Simulation summary

| crystal | space group | case | theory | remark | result |
|---|---|---|---|---|---|
| amorphous mixed oxide of indium, gallium and zinc in the atomic proportions 1:3:6 | - | O atom (bonded to 2 In and 2 Zn at 2.08 to 2.14 Å), quenched structure 6, no defects | LAK on r2SCAN geometries | such values missed their lab check; a learned potential made the glass | ¹⁷O C_Q 3.10 MHz |
| monoclinic HfO2 | P2_1/c | complex of substitutional barium on the hafnium site and a hydrogen interstitial (Ba_{Hf}–H_{i}), total spin moment of 0 μB in the +1 charge state and 1 μB in the 0 charge state | HISS | a lower electronic state was found; one charge is never the lowest (negative U); the carrier changes its orbital on the way; the host also self-traps holes; such barriers missed their lab check, and real ones can be far lower | classical hole capture barrier at charge 0 from the configuration coordinate diagram 0.11 eV; Eb (Marcus), hole capture, q = 0 0.16 eV |
| reaction Ir(EtCp)(chd)* → Ir(cyclo[CH2CHCHCHCHCH])(EtCp)* + H* on Ir(211) precovered with 7.7 NH per nm² | - | 1.82 nm² cell, chd: 1,3-cyclohexadiene | harmonic transition-state theory on optB88-vdW//rev-vdW-DF2 | the same calculation in rev-vdW-DF2 missed its lab check on clean surfaces' barriers; an adsorbate's ring lies on the surface, and has nearly left its metal; may be too fast, as any rise to the separated fragments isn't counted | log10 of the forward rate coefficient in s⁻¹ at 200 °C 4.9; log10 of the forward rate coefficient in s⁻¹ at 300 °C 6.2; log10 of the forward rate coefficient in s⁻¹ at 400 °C 7.2 |
| (111) face of bare gold | - | ordered monolayer of the alcohol C4H10O (R-OH → RO* + ½ H2, R = butyl), Γ = 5.49 molecules nm⁻², 2/cell | BEEF-vdW on rev-vdW-DF2 geometries | not checked against measurements; without the herringbone reconstruction | average reaction energy per adsorbate (uncoated surface and gas as reference, negative = favourable) 1.03 eV; Φ_bare 5.37 eV |
| the gas-phase dissociative ionization e⁻ + AsMe2(NHtBu) → AsMe2 + NHtBu⁺ (rearranged) + 2 e⁻ | - | - | ωB97M-V//ωB97X-D3(BJ) | not checked against measurements | Eth (thermochemical, 0 K) 7.63 eV |
| gas-phase ligand-exchange reaction TaH(CH3O)4 + AlH3 → TaH2(CH3O)3 + AlH2(CH3O) | - | - | collision-limit rate theory on PW6B95-D3(BJ)//ωB97X-D3(BJ) | not checked against measurements; no saddle was found, and the real rate may be far lower; the pair may be trapped as a complex | upper-bound log₁₀[k∞(100 °C)/(cm³ molec⁻¹ s⁻¹)] -9.6; upper-bound log₁₀[k∞(200 °C)/(cm³ molec⁻¹ s⁻¹)] -9.4; upper-bound log₁₀[k∞(300 °C)/(cm³ molec⁻¹ s⁻¹)] -9.3; upper-bound log₁₀[k∞(400 °C)/(cm³ molec⁻¹ s⁻¹)] -9.3 |
| aqueous conversion of [WF4(H2O)2] (octahedral, triplet) to [WF4(H2O)3] (capped trigonal prismatic, triplet) | - | atom balance closed with H2O(liq) | ωB97M-V/SMD//B3LYP-D4 with no outer waters | not checked against measurements | standard free energy change ΔG° at 25 °C 41.7 kJ/mol |
| P21/c HfO2 co-doped with 12.5% Y and 6.25% Ge on the cation sublattice, charge-compensated by vacancies on 3.12% of O sites | - | unstressed, disorder represented by a single Hf26Y4Ge2O62 quasirandom cell | DFT (LDA) | - | ⟨ε^S⟩, static relative permittivity 16.9; lowest principal static κ at fixed strain 14.4; intermediate principal value of the clamped static dielectric tensor 17.5; largest principal low-frequency dielectric constant, clamped (fixed strain) 18.8 |
| the reaction SiH4* → SiH3* + H* on Co/Si-terminated CoSi(100) precovered with 1.3 iPr-amd per nm² | - | 1.56 nm² cell, iPr-amd: N,N'-diisopropylacetamidinate | rev-vdW-DF2 | this method missed its lab check on clean surfaces' barriers; the saddle has no imaginary mode on a rigid slab; the saddle is mainly another motion than the bond's breaking | Ea,rev (from separately adsorbed products) 0.52 eV; ETS relative to the gas-phase reactant -1.09 eV |
| rutile TiO2 | - | substitutional cobalt on the titanium site (CoTi), total spin moment of 4 μB in the -1 charge state and 3 μB in the -2 charge state | hybrid DFT (HSE06) | the spin is unsure; depends on the cell's size; such barriers missed their lab check, and real ones can be far lower | ΔEb for electron capture, q = -1 (classical, from potential energy curves along the configuration coordinate) 0.62 eV; Marcus activation energy for electron capture by the defect in charge state -1 0.52 eV |
| HfSiO4 | I41/amd | F on O's site next to P on Si's site, charge 0, atom: P with 3 O at 1.57 to 1.59 Å and 1 Si at 2.33 Å, part of the defect | PBEsol ΔSCF on r2SCAN geometries | such values missed their lab check, which had only other elements | P 2p XPS chemical shift vs. P on the Si site (q = +1) -2.31 eV |
| amorphous Ga2O3 | - | O atom (bonded to 3 Ga; 2.48 Å from the defect) at an O vacancy (charge +2; the missing O was bonded to 3 Ga; nearest metals Ga at 1.9 Å, Ga at 2.4 Å, Ga at 2.7 Å, Ga at 3.0 Å and Ga at 3.2 Å) | DFT (r2SCAN) | such values missed their lab check; a learned potential made the glass | ¹⁷O C_Q 6.97 MHz; electric field gradient asymmetry parameter 0.11 |
| β-Si3N4 | P6_3/m | complex of substitutional hafnium on the silicon site and substitutional magnesium on the silicon site (HfSi–MgSi), total spin moment of 0 μB in the 0 charge state and 1 μB in the -1 charge state | HISS | a lower electronic state was found; other motions may carry the capture; the carrier moves to other atoms on the way, and a lower barrier may exist; one vibration describes it poorly; such barriers missed their lab check, and real ones can be far lower | Marcus activation energy for electron capture by the defect in charge state 0 0.52 eV |
| CH2CHCH adsorbed on Si-terminated IrSi(011) (axes b < a < c) precovered with 15.3 Si per nm² | - | 1.57 nm² cell | rev-vdW-DF2 | the surface itself rearranges; an adsorbed state may be short-lived; the layer is metastable | shortest C–Si bond length between adsorbate and surface 1.87 angstrom; maximum C-H bond length within the adsorbate 1.11 angstrom; longest C-C bond length in the adsorbate 1.49 angstrom |
| Cr adatom on Nb(110) | - | - | transition-state theory on PBEsol with r2SCAN+rVV10's prefactor | the same calculation in r2SCAN+rVV10 missed its lab check on barriers | hop frequency per pathway in the easiest direction at 25 °C 5.1e+07 s⁻¹; hop frequency per pathway in the easiest direction at 100 °C 4.1e+08 s⁻¹; hop frequency per pathway in the easiest direction at 250 °C 4.5e+09 s⁻¹; hop frequency per pathway in the easiest direction at 400 °C 1.7e+10 s⁻¹ |
| ordered Hf0.5Zr0.5O2 | Pc | complex of substitutional magnesium on the hafnium site and a missing oxygen atom (MgHf–VO), at an O site coordinated by 2 Hf and 1 Zr (mean distance 2.11 Å), magnetic moment 0 μB in charge state +2 and 1 μB in charge state +1 | DD-r2SCAN | one charge is never the lowest (negative U); one vibration describes it poorly; from an extrapolated curve; such values missed their lab check | SHR in charge state +2, from the geometry of charge state +1 43; SHR in charge state +1, from the geometry of charge state +2 150 |
| rock-salt MgO with 3 Be for Mg in 16 formula units | - | lowest arrangement found, stress-free, space group Cm, pseudocubic axes a ≤ b ≤ c | r2SCAN+rVV10 | this method missed its lab check | fraction of the b-axis ionic permittivity due to the soft mode 0.17; relative contribution of the soft mode to the lattice dielectric constant along c 0.17 |
| hydrogenated silicon-rich silicon nitride (SRN, a-SiN:H, H atomic fraction 13%) represented by Si52N56H16 | - | reaction Si-H + NH3 → Si-NH2 + H2 of one molecule with one Si-H bond, minimum encountered when sampling such bonds | r2SCAN on r2SCAN+rVV10 geometries | barely checked against measurements; the glass is a bond-switching model; probably about 0.2 eV too low, to judge by coupled cluster on molecules | relative TS energy ΔETS (w.r.t. the gas-phase reactant and guest-free glass) 1.00 eV |
| a single Ti adatom on Ru(0001) under 3% of biaxial tension | - | - | DFT (PBEsol) | not checked against measurements | minimum activation energy for surface diffusion by hopping 0.370 eV |
| adsorbed C2H5 on Mo(110) (cyclopentadienyl precoverage 2.3 nm⁻²) | - | 1.75 nm² surface supercell | optB88-vdW//rev-vdW-DF2 | the same calculation in rev-vdW-DF2 missed its lab check on clean surfaces | ΔE_form (ref. CH4(g) and H2(g)) 0.57 eV |
| bond scission step AlH(CH3)2* → Al(CH3)2* + H* on the Al/Ir-terminated (110) facet of IrAl at an initial coverage of 7.8 Cl* per nm² | - | 1.02 nm² surface supercell | optB88-vdW//rev-vdW-DF2 | the same calculation in rev-vdW-DF2 missed its lab check on clean surfaces' barriers; the saddle has no imaginary mode on a rigid slab; the layer rearranges into a higher form than its reference, and a lower one may exist; any barrier to entering the layer is left out; the saddle is mainly another motion than the bond's breaking | ETS relative to the gas-phase reactant -1.62 eV |
| wurtzite AlN | - | complex of substitutional lithium on the aluminum site and substitutional zinc on the aluminum site (LiAl–ZnAl), charge 0, spin 3/2, about Cs symmetry, nucleus: Al with 4 N at 1.86 to 1.89 Å, 3.82 Å from the atom with the most spin, mean of 2 alike | PBEsol on HSE06 geometries | - | ²⁷Al quadrupolar coupling constant 2.24 MHz; net unpaired spin inside the atomic Voronoi polyhedron 0.004 electrons |
| polar orthorhombic (Pca21) Hf0.5Zr0.5O2 with Mg on 3.12% of the cation sites and compensating vacancies on 1.56% of the O sites | - | film orientation (001), biaxial strain +1%, one Zr16Hf15MgO63 SQS, switching path: uniform, via Pbcm, oxygen through the cation planes | r2SCAN+rVV10 | - | V/N_cation at the transition state 33.10 Å^3; calculated band-gap energy (at the transition state) 3.81 eV |
| hydroxylated alpha-phase Al2O3 (0001) with 15.3 × 10¹⁴ bridging OH groups per cm² | - | I atom (bonded to In; accepting 2 H bonds from O; one of 3 alike) of intact adsorbed InI3, adsorbed at an areal density of 0.73/nm² | HSE06 ΔSCF on r2SCAN+rVV10 geometries | not checked against measurements | I 3d5/2 binding energy shift relative to I bonded to In in gas-phase InI3 -3.11 eV |